LAK on r2SCAN geometries run on a-In–Ga–Zn–O with cation ratio In:Ga:Zn = 2:1:2, O atom (bonded to 3 Zn; 3.16 Å from the defect) at an O vacancy (charge +2; the missing O was bonded to 2 In and 2 Zn; nearest metals In at 2.4 Å, Zn at 2.7 Å, In at 2.8 Å, Zn at 3.2 Å and In at 3.6 Å) (remark: such values missed their lab check; a learned potential made the glass; includes a lasting rearrangement of the glass) finished: ¹⁷O C_Q = 4.69 MHz